First-principles data

## α-cristobalite SiO2(101) with 4.9 Si-H per nm², tetrakis(ethylmethylamido)hafnium adsorbed, 1.63 nm² cell, gas at 10 Pa
transition-state theory on optB88-vdW//r2SCAN+rVV10 results
remark: not checked against measurements
log10 of the fractional coverage of physisorbed or chemisorbed intact molecules in equilibrium with the gas at 250 °C, not counting reactions: -6.6

## fluorine-functionalized amorphous HfO₂ at a coverage of 6.7 F/nm², reaction MoO2Cl2 → MoO2Cl* + Cl* at a full inhibitor layer of butanethiol (bound by BuSH + F* → C4H9S* + HF; 4.2 per nm²), 1.19 nm² cell
r2SCAN+rVV10 results
remark: not checked against measurements; from a constrained structure, not a true saddle; one patch of a glass that a learned potential made; the slab has a lower form
ΔE‡ relative to the separated reactants: 0.29 eV
ΔE‡ (from the adsorbed state): 1.28 eV
ΔETS, inhibited minus uninhibited surface, each at its best site: 1.23 eV

## pristine W(110), trichloro(cyclopentadienyl)hafnium adsorbed on a full inhibitor layer of aniline (bound by aniline → C6H6N* + ½ H2; 2.7 per nm²), 1.48 nm² cell
transition-state theory on optB88-vdW//r2SCAN+rVV10 results
remark: not checked against measurements; with estimated vibrations
molecular desorption activation energy from the local Arrhenius slope at 250 °C: 0.75 eV
lg(k_des/s⁻¹), molecular desorption, T = 150 °C: 8.8
lg(k_des/s⁻¹), molecular desorption, T = 250 °C: 10.6
lg(k_des/s⁻¹), molecular desorption, T = 350 °C: 11.7

## Ru(0001), with a full layer of H in fcc hollows, reaction MoOCl4 → MoOCl3* + Cl*, 1.01 nm² cell
r2SCAN+rVV10 results
remark: the saddle may be that of another motion
atoms-in-molecules (AIM) charge of the reacting Ru atom at the transition state: 0.27 e
atoms-in-molecules (AIM) charge of the reacting Mo atom at the transition state: 2.15 e
atoms-in-molecules (AIM) charge of the reacting Cl atom at the transition state: -0.48 e

## clean TiN(100) surface, reaction Mo(cht)(CO)3 → Mo(cht)(CO)2* + CO* (and then CO leaves to the gas; Mo(cht)(CO)3 = tricarbonyl(cycloheptatriene)molybdenum) at a full inhibitor layer of pyridine (bound by pyridine → C5H4N* + ½ H2; 4.5 per nm²), less one molecule per cell,, 1.78 nm² cell, gas at 10 Pa
transition-state theory on r2SCAN+rVV10 results
remark: not checked against measurements; a spectator ligand has slipped on or left its metal; an unconfirmed saddle; its electronic state is in doubt; with estimated vibrations
log10 of the net turnover frequency in s⁻¹ at 150 °C, neglecting competing reactions: -17.0
log10 of the net turnover frequency in s⁻¹ at 250 °C, neglecting competing reactions: -14.4
log10 of the net turnover frequency in s⁻¹ at 350 °C, neglecting competing reactions: -12.6

## pristine Cu(111), reaction Ru(chd)(CO)3 → Ru(CO)3* + chd* (Ru(chd)(CO)3 = tricarbonyl(1,3-cyclohexadiene)ruthenium), 0.88 nm² cell, gas at 10 Pa
transition-state theory on optB88-vdW//r2SCAN+rVV10 results
remark: r2SCAN+rVV10 missed its lab check on sticking probabilities; a lower path may exist; a lower, reacted state exists; crowded by its periodic images
log10 of the reverse rate constant in s⁻¹ at 250 °C: 6.5
log10 of the gross forward rate per site in s⁻¹ at 250 °C, not corrected for the reverse reaction: 4.1